Q: What does HSE06 hybrid DFT give for K₄BaSi₃O₉ (Ama2, orthorhombic)?
A: The theoretical Eg^dir is 6.05 eV and the theoretical band gap with SOC is 6.04 eV.

Task: estimate the HSE06 hybrid DFT result for RbKIn₂Cl₄ (P2/m, monoclinic).
Answer: theoretical Eg^dir 3.65 eV and theoretical band gap with SOC 3.53 eV

Task: estimate the r²SCAN+U result for MgMnAu₂O₆ (C2/c, monoclinic).
Answer: theoretical Eg^dir 1.19 eV and theoretical band gap with SOC 1.18 eV

Q: What does HSE06 hybrid DFT give for SrTcO₄I (C2/m, monoclinic)?
A: The theoretical Eg^dir is 2.15 eV, the theoretical band gap with SOC is 1.91 eV and the theoretical lowest direct bandgap including spin-orbit interaction is 1.99 eV.

Task: estimate the HSE06 hybrid DFT result for FeInAlF₆ (C2, monoclinic).
Answer: theoretical Eg^dir 3.98 eV

Q: What does HSE06 hybrid DFT give for C₁₄H₂₈CoN₂O₁₂ (P1̄, triclinic)?
A: The theoretical Eg^dir is 3.25 eV.

Q: What does HSE06 hybrid DFT give for KFePO4 (P21/c)?
A: The theoretical Eg^dir is 3.75 eV.

Q: What does r²SCAN+rVV10 give for C₁₇H₁₂F₁₂N₁₂ (I4̄, tetragonal)?
A: The theoretical Eg^dir is 5.23 eV.

Q: What does HSE06 hybrid DFT give for C₁₄H₁₂BBrN₂O₂ (C2/m, monoclinic)?
A: The theoretical Eg^dir is 3.65 eV and the theoretical band gap with SOC is 3.64 eV.

Task: estimate the r²SCAN+rVV10 result for Fr3AuCl2 (Immm).
Answer: theoretical Eg^dir 3.28 eV, theoretical band gap with SOC 3.04 eV and theoretical lowest direct bandgap including spin-orbit interaction 3.15 eV

Task: estimate the HSE06 hybrid DFT result for C₁₅H₁₈O₂ (P1̄, triclinic).
Answer: theoretical Eg^dir 3.52 eV and theoretical band gap with SOC 3.52 eV

Task: estimate the HSE06 hybrid DFT result for Ca2YPaSb4 (P2/m).
Answer: theoretical Eg^dir 0.41 eV, theoretical band gap with SOC 0.27 eV and theoretical lowest direct bandgap including spin-orbit interaction 0.27 eV

Task: estimate the HSE06 hybrid DFT result for K₂CoSiO₄ (Pca2₁, orthorhombic).
Answer: theoretical Eg^dir 4.42 eV

Task: estimate the HSE06 hybrid DFT result for Rb₂UBr₆ (P2₁/c, monoclinic).
Answer: theoretical Eg^dir 3.12 eV

Task: estimate the HSE06 hybrid DFT result for MgCrBO₄ (Pnma, orthorhombic).
Answer: theoretical Eg^dir 5.21 eV

Task: estimate the HSE06 hybrid DFT result for normal spinel Mg2TiO4 (Fd-3m).
Answer: theoretical Eg^dir 6.30 eV and theoretical band gap with SOC 6.30 eV

Task: estimate the HSE06 hybrid DFT result for Cs₃TaTe₄ (I4̄3m, cubic).
Answer: theoretical Eg^dir 2.22 eV, theoretical band gap with SOC 2.05 eV and theoretical lowest direct bandgap including spin-orbit interaction 2.05 eV

Task: estimate the HSE06 hybrid DFT result for K₂TlCdF₅ (Immm, orthorhombic).
Answer: theoretical Eg^dir 6.16 eV, theoretical band gap with SOC 5.76 eV and theoretical lowest direct bandgap including spin-orbit interaction 5.88 eV

Q: What does HSE06 hybrid DFT give for C₈H₈N₂O₃ (P1̄, triclinic)?
A: The theoretical Eg^dir is 4.13 eV and the theoretical band gap with SOC is 3.93 eV.

Task: estimate the r2SCAN meta-GGA result for BaRuO₅ (R3̄c, rhombohedral).
Answer: theoretical Eg^dir 1.29 eV

Q: What does HSE06 hybrid DFT give for Ba₂BiI (R3̄m, rhombohedral)?
A: The theoretical Eg^dir is 1.47 eV, the theoretical band gap with SOC is 0.87 eV and the theoretical lowest direct bandgap including spin-orbit interaction is 1.10 eV.

Q: What does HSE06 hybrid DFT give for Ca₂UO₅ (dicalcium uranate) (P2₁/c, monoclinic)?
A: The theoretical Eg^dir is 4.10 eV, the theoretical band gap with SOC is 3.76 eV and the theoretical lowest direct bandgap including spin-orbit interaction is 3.76 eV.

Q: What does HSE06 hybrid DFT give for PH₄I (P4/nmm, tetragonal)?
A: The theoretical Eg^dir is 4.91 eV, the theoretical band gap with SOC is 4.49 eV and the theoretical lowest direct bandgap including spin-orbit interaction is 4.62 eV.

Q: What does r²SCAN+rVV10 give for C14H14N4O6 (P-1)?
A: The theoretical Eg^dir is 2.11 eV.